Formula  Space group  Case  Method  Remark  Result
intermetallic Mg5Pt3  P-1  neutral Mg monovacancy (site 3 of 3), cell size N_atoms = 32  DFT-PBEsol  -  average nearest-neighbor outward relaxation at the defect site -0.026 Å; largest host-atom relaxation distance 0.612 Å
intermetallic ScZrIn(10-10) slab  P63/mmc  d_slab = 13.0 Å  DFT-HSE06  doubtful: it includes the strain energy of another functional's geometry  surface energy per unit area 1.46 J/m2